DFT results

LAK with a full core hole on r²SCAN geometries gives an O atom (neighbours Ga at 1.84 Å (which has 4 O), Zn at 1.96 Å (4 O), In at 2.15 Å (5 O)) in amorphous InGaZnO4 of low density (5.53 g/cm³) (defect-free, quenched sample 4, 1 eV broadening, energy scale calibrated to ZnO's measured peak) (remark: such values missed their lab check; a learned potential made the glass) an O K-edge absorption threshold (taken at a cross-section of 0.25 Mb) of 531.57 eV, a center of mass of the O K-edge XAS spectrum between 528 and 548 eV of 538.46 eV, a 1st peak energy in O K-XANES (of 4 peaks) of 533.2 eV, an absorption peak position E_peak at the O K edge (peak 2 of 4) of 538.4 eV, an oxygen K-edge NEXAFS peak position (3rd peak out of 4) of 540.8 eV and an O K-edge XAS peak position (4th of 4 peaks) of 545.2 eV.